[PBEsol (partly with r2SCAN force constants) + T-matrix and Boltzmann transport] zinc blende Ge0.5Si0.5, point defect Cr(Ge), ordered cell, 1 × 10²⁰ defects per cm³, each with charge -1 and 3 unpaired electrons, no phonon scattering by free carriers (remark: the same calculation in r2SCAN missed its lab check on dopants that give free carriers; leaves out scattering by the defect's spin or reorientation; rough, as its electronic state depends on the k-points; the real, disordered material conducts heat much less well): κ_lat at 300 K with the defects modeled as pure mass disorder = 98.5 W/m·K, phonon thermal conductivity at 300 K with defect-induced force-constant changes but no mass difference = 23.7 W/m·K
[HSE06 (partly with r2SCAN force constants) + T-matrix and Boltzmann transport] ZB indium arsenide, point defect Cd(In), 1E20 defects/cc, defect charge -1, free-carrier scattering off (remark: the same calculation in r2SCAN missed its lab check on dopants that give free carriers; the defect's scattering is probably a little low): phonon thermal conductivity at 300 K with defect-induced force-constant changes but no mass difference = 22.4 W/m·K
[HSE06 (partly with r2SCAN force constants) + T-matrix and Boltzmann transport] bixbyite In2O3 (space group Ia-3), Co on In's site, S6-symmetric In site, charge +1, 1 unpaired electron, no free-carrier scattering, 1e20 defects/cm³ (remark: the same calculation in r2SCAN missed its lab check on dopants that give free carriers; the defect's scattering is probably a little low; leaves out scattering by the defect's spin or reorientation; the change in the bonds probably reaches beyond the atoms calculated): κ_L (300 K, boundary MFP 20 nm) = 3.57 W/m·K, κ_L (300 K, boundary MFP 100 nm) = 5.84 W/m·K, κ_L (300 K, boundary MFP 1000 nm) = 9.69 W/m·K
[HSE06 (partly with r2SCAN force constants) + T-matrix and Boltzmann transport] wurtzite zinc oxide (space group P63mc, No. 186), point defect Sr(Zn), defect charge q = 0, n_def = 1 × 10^20 cm^-3, orientation-averaged (remark: the same calculation in r2SCAN missed its lab check): κ_L (300 K, boundary MFP 20 nm) = 9.32 W/m·K, κ_L (300 K, boundary MFP 100 nm) = 16.2 W/m·K, κ_L (300 K, boundary MFP 1000 nm) = 24.1 W/m·K